First-principles data

We ran HSE06 on WSiO4 in I41md (remark: doubtful: it includes the strain energy of another functional's geometry) and found that its formation energy referenced to the P42/mnm phases of SiO2 and WO2 is 151.5 meV/atom.
We ran WC on WSi3O8 in Immm (remark: doubtful: it includes the strain energy of another functional's geometry) and found that its formation energy referenced to the P42/mnm phases of SiO2 and WO2 is 185.3 meV/atom.